First-principles data

Compound	Space group	Case	Theory	Remark	Result
δ-titanium hydride	-	(111) face, thickness t = 12.8 Å	LDA	-	density of states within about 0.2 eV of the Fermi level 0.742 states/eV per atom
Ta6SnPb	Pm-3	neutral Ta-on-Sn antisite, 32-atom cell	PBEsol	-	mean outward shift of the defect site's first shell of neighbours -0.033 Å; largest shift of a host atom 0.033 Å
thorium tritelluride	P21/m	2D form, N = 2 layers	rVV10	doubtful	electron effective mass 0.40 m_e
Al8P7As	Cm	Sn substituting for Al (site 5 of 8), 6.25% Sn	PBEsol	-	lattice constant a 13.43 Å; lattice constant b 3.878 Å; lattice constant c 13.41 Å; mean distance from the doped site to its 4 nearest neighbours 2.586 Å; change in volume per atom 0.815 %
WTiSi4	F222	(110) face, thickness t = 6.0 Å	optB86b-vdW	-	density of states within about 0.2 eV of the Fermi level 0.623 states/eV per atom
CaF2-type nickel disilicide	-	(111) face, thickness t = 12.6 Å	PBE	-	density of states within about 0.2 eV of the Fermi level 0.329 states/eV per atom
Hf2TiSnO8	Immm	-	PBE	doubtful: it includes the strain energy of another functional's geometry	energy of mixing from HfTiO4 and HfSnO4 in the Cmmm structure 17.12 meV/atom
bismuth oxysulfide	P-3m1	neutral native Bi interstitial, 30-atom supercell, referenced to the pure elements	PBEsol	-	formation energy 4.15 eV